Crystal	Symmetry	System	Method	Remark	Result
PtAuAg2	R-3m	-	PBEsol	-	D(E) averaged from about 0.2 eV below to about 0.2 eV above E_F 0.339 states/eV per atom; mean magnitude of the group velocity on the Fermi surface 9.552 10⁵ m/s; Voigt–Reuss–Hill shear modulus 47.06 GPa; E_VRH 129.3 GPa; single-crystal elastic constant C11 277.1 GPa; single-crystal elastic constant C12 142.0 GPa
La5PSe4(110)	I4/mmm	9.0 Å film	MS1	-	D(E) averaged from about 0.2 eV below to about 0.2 eV above E_F 0.418 states/eV per atom
Sr3Au2Sn	P4/mmm	(110) surface, 10.7 Å film	HSE12	-	D(E) averaged from about 0.2 eV below to about 0.2 eV above E_F 0.417 states/eV per atom
Mo3Co3Al2	R32	-	HSE06	-	D(E) averaged from about 0.2 eV below to about 0.2 eV above E_F 0.643 states/eV per atom
Mg4Au3In	R-3m	(10-10) surface, 5.4 Å film	PBEsol	doubtful: the cells may differ in a second way, such as a distortion that only some of them made, so their differences needn't come from the stated change	D(E) averaged from about 0.2 eV below to about 0.2 eV above E_F 0.394 states/eV per atom
cesium graphite(10-10)	P6/mmm	12.9 Å film	PBEsol	-	D(E) averaged from about 0.2 eV below to about 0.2 eV above E_F 0.522 states/eV per atom
TaFeB(10-10)	P-62m	20.5 Å film	PBEsol	doubtful: the cells may be in different spin or electronic states, so their differences needn't come from the stated change	D(E) averaged from about 0.2 eV below to about 0.2 eV above E_F 0.611 states/eV per atom
Ba2NbO4(001)	I4/mmm	19.8 Å film	optPBE-vdW	-	D(E) averaged from about 0.2 eV below to about 0.2 eV above E_F 0.455 states/eV per atom
tetragonal diiron boride(101)	-	6.4 Å film	MS2	-	D(E) averaged from about 0.2 eV below to about 0.2 eV above E_F 0.500 states/eV per atom; spin polarization around the Fermi energy -15.50 %; maximum local spin moment 2.607 Bohr magnetons
LaSc2Al3(110)	P4/mmm	12.2 Å film	PBEsol	-	D(E) averaged from about 0.2 eV below to about 0.2 eV above E_F 0.634 states/eV per atom
Sc5In4Ga	P4/mmm	(101) surface, 9.4 Å film	PBEsol	doubtful	D(E) averaged from about 0.2 eV below to about 0.2 eV above E_F 1.015 states/eV per atom
Ta5NbW6(001)	Immm	13.6 Å film	PBEsol	-	D(E) averaged from about 0.2 eV below to about 0.2 eV above E_F 0.801 states/eV per atom
Pd5Au(100)	C2/m	9.0 Å film	AM05	-	D(E) averaged from about 0.2 eV below to about 0.2 eV above E_F 1.969 states/eV per atom
ScMnRh2	Fm-3m	-	PBEsol+SOC	-	D(E) averaged from about 0.2 eV below to about 0.2 eV above E_F 0.454 states/eV per atom; maximum local spin moment 3.590 Bohr magnetons; highest atom-resolved orbital moment m_L in absolute value 0.015 Bohr magnetons
BaPd2Ga	P63/mmc	-	r²SCAN+SOC	-	D(E) averaged from about 0.2 eV below to about 0.2 eV above E_F 0.453 states/eV per atom
AuCu2Sn4	-	(0001) film, about 9 Å thick (on the ordered crystal's own axes), with Pb for the outermost Sn	LDA+SOC	-	D(E) averaged from about 0.2 eV below to about 0.2 eV above E_F 0.522 states/eV per atom
Y2Rh2Zn(010)	C2/c	8.0 Å film	r²SCAN	-	D(E) averaged from about 0.2 eV below to about 0.2 eV above E_F 0.554 states/eV per atom
Zr4C2O	C2/m	-	r²SCAN+rVV10	-	D(E) averaged from about 0.2 eV below to about 0.2 eV above E_F 0.339 states/eV per atom
LaSc2Ni(110)	P4/mmm	6.9 Å film	HSE06	-	D(E) averaged from about 0.2 eV below to about 0.2 eV above E_F 1.220 states/eV per atom
Au2Cu(001)	I4/mmm	16.5 Å film	AM05	-	D(E) averaged from about 0.2 eV below to about 0.2 eV above E_F 0.265 states/eV per atom
TiPo	P63/mmc	-	PBEsol	-	D(E) averaged from about 0.2 eV below to about 0.2 eV above E_F 0.683 states/eV per atom; mean magnitude of the group velocity on the Fermi surface 2.080 10⁵ m/s
Pt7Ag5(100)	P2/m	5.9 Å film	r²SCAN+SOC	-	D(E) averaged from about 0.2 eV below to about 0.2 eV above E_F 1.063 states/eV per atom
Au4Sn2Bi3	C2/m	(010) surface, 6.3 Å film	HSE06	-	D(E) averaged from about 0.2 eV below to about 0.2 eV above E_F 0.316 states/eV per atom
CrRh2Te4(001)	C2/m	17.8 Å film	r²SCAN	-	D(E) averaged from about 0.2 eV below to about 0.2 eV above E_F 0.550 states/eV per atom; spin polarization around the Fermi energy 23.24 %; maximum local spin moment 3.426 Bohr magnetons
Zr2PS2	R-3m	sheet, 2 layers	r²SCAN+D3(BJ)	-	D(E) averaged from about 0.2 eV below to about 0.2 eV above E_F 0.371 states/eV per atom
fluorite-type PtSn2(311)	-	3.9 Å film	LDA	-	D(E) averaged from about 0.2 eV below to about 0.2 eV above E_F 0.662 states/eV per atom
Nb2WMoC4(11-20)	P3m1	4.4 Å film	HISS	-	D(E) averaged from about 0.2 eV below to about 0.2 eV above E_F 0.268 states/eV per atom
Hf5C4N(110)	C2/m	12.3 Å film	HSE06	-	D(E) averaged from about 0.2 eV below to about 0.2 eV above E_F 0.194 states/eV per atom
MgScGa(001)	Pnma	8.3 Å film	r²SCAN	-	D(E) averaged from about 0.2 eV below to about 0.2 eV above E_F 0.989 states/eV per atom
Pd8AuIn2(001)	Immm	12.0 Å film	r²SCAN	-	D(E) averaged from about 0.2 eV below to about 0.2 eV above E_F 0.673 states/eV per atom
HfBiTe	R-3m	sheet, 4 layers	r²SCAN+D3(BJ)	-	D(E) averaged from about 0.2 eV below to about 0.2 eV above E_F 0.412 states/eV per atom
Fe3CoNi(11-20)	R3m	6.1 Å film	PBEsol	not the ground state	D(E) averaged from about 0.2 eV below to about 0.2 eV above E_F 1.019 states/eV per atom; spin polarization around the Fermi energy -67.47 %; maximum local spin moment 2.949 Bohr magnetons